Computed values

Crystal  Space group  Case  Functional  Remark  Isotropic hyperfine parameter a for ¹¹B [MHz]  Dipolar hyperfine coupling T of ¹¹B (A∥ = a_iso + 2T) [MHz]
BN  F-43m  vacancy of B next to interstitial H, charge +1, spin 3/2, about C3v symmetry, nucleus: B with 4 N at 1.53 to 1.57 Å, 1.53 Å from the atom with the most spin, mean of 6 alike  HSE06  a state with opposed spins is lower; not HSE06's ground state; in a test radical the isotropic part was over 25% off the all-electron value  -7.11  1.05